First-principles data

Crystal	Functional	Remark	Result
single selenium atom on a suspended graphene membrane with one six-membered ring removed and the 6 pore-rim atoms replaced by nitrogen	r2SCAN+rVV10	not checked against measurements; roughly relaxed, and needn't be a minimum or a saddle	energy relative to the free atom (held at the neck of the widest channel) -0.87 eV
one W atom on a free-standing 1H-MoTe₂ monolayer with a top-bottom Te vacancy pair at the closest possible separation	HSE06+rVV10 on r2SCAN+rVV10 geometries	the same calculation in r2SCAN+rVV10 missed its lab check; the top is a crossing of two electronic states	penetration transition-state energy vs. free atom -5.34 eV; energy relative to an adatom on the pristine sheet at the transition state for passing through -3.65 eV
one Sc atom on free-standing monolayer 1T-PtSe2 with one Se vacancy in the upper face	rev-vdW-DF2 on r2SCAN+rVV10 geometries	the same calculation in r2SCAN+rVV10 missed its lab check	penetration transition-state energy vs. free atom -4.88 eV; energy relative to an adatom on the pristine sheet at the transition state for passing through -0.65 eV
one Ni atom on suspended single-layer 1H-MoSe₂ with a vacancy cluster of one Mo plus three nearest-neighbour Se atoms, cut from the top face	r2SCAN+rVV10	this method missed its lab check; the top is a crossing of two electronic states	penetration transition-state energy vs. free atom -4.99 eV; energy change on moving one Ni atom from the bulk to the transition state for crossing the sheet -0.14 eV; energy relative to an adatom on the pristine sheet at the transition state for passing through -2.14 eV